Computed values

SnO2, sheet, bilayer, 180° twist, O on top of Sn; HSEsol; calculated band gap: 3.72 eV
ZnSnO2 (space group P4mm, tetragonal), (3,3) superlattice; PBE+D3(BJ); calculated band gap: 0.80 eV
K2AgP (space group Cmcm, orthorhombic); HSE06 hybrid DFT; calculated band gap: 1.65 eV
ScGe2SbS5, sheet; HSEsol; calculated band gap: 1.10 eV
Cs2Sn2IBr4Cl (space group P4/mmm, tetragonal), (2,2) superlattice; PBE0@PBE; calculated band gap: 1.77 eV
Ta3Ti3BSi2 (space group P31m), 2 + 2 superlattice; DFT-LDA; calculated band gap: 0.00 eV
Ta2CN (space group P-62m, hexagonal), (1,1) superlattice; r2SCAN meta-GGA; calculated band gap: 0.00 eV
ZrSeTe, sheet; r2SCAN meta-GGA; calculated band gap: 0.00 eV